{"compound": "the aqueous cleavage of the Si-N bond of Si(NH2)2-NH in the ring Si(NH2)2NH(SiH2NH)2 (a cluster model of silicon nitride) by water (helped by H3PO4)", "system": "3 further explicit waters, etchant at 1 mol/L, associative path", "method": "PBE0-D3(BJ)/SMD//B3LYP-D4", "remark": "this method missed its lab check; in ωB97M-V/SMD it lies below a neighboring minimum, so is no barrier from that side", "ΔG‡ of TS2 (2 H transfers) measured from the separated reactants at 25 °C [kJ mol⁻¹]": -4.4}
{"compound": "α-cristobalite SiO2(101) with 4.9 × 10¹⁴ F atoms/cm²", "system": "recoil ejection of O from the surface, kick 25° from the outward normal at a random open azimuth to the O atom, which has 2 O-Si bonds to the surface and lies 1.42 Å below the highest atom, 1.63 nm² cell at 0 K", "method": "RPBE on r²SCAN geometries", "remark": "not checked against measurements", "unrelaxed removal energy of neutral O (all atoms fixed) [eV]": 8.74}